With PBEsol, we obtain for La3CuSiSe7 (P63) a lattice parameter along the a axis of 10.62 angstrom, a unit-cell edge length c of 6.035 angstrom, a density of 5.975 g/cm3 and an average distance from each atom to its closest neighbor of 2.475 angstrom. As measured, it has a = 10.61 Å (hexagonal) and a density of 5.836 g/cm³ (hexagonal, calculated from X-ray cell).